First-principles data

crystal	system	method	remark	¹¹⁵In quadrupolar coupling constant C_Q [MHz]	EFG tensor asymmetry
low-density amorphous InGaZnO₄ (5.24 g/cm³)	In atom (neighbours O at 2.08, 2.09, 2.12 and 2.23 Å; H at 1.84 Å; nearest metal Zn at 2.92 Å; 1.84 Å from the defect) at interstitial H (charge -1; as H on metal; nearest metals In at 1.8 Å, In at 1.9 Å, Zn at 2.8 Å, Zn at 3.0 Å and Zn at 3.3 Å)	LAK on r2SCAN geometries	such values missed their lab check, which had only other elements; a learned potential made the glass; usually not the lowest form at this charge; includes a lasting rearrangement of the glass	212	0.87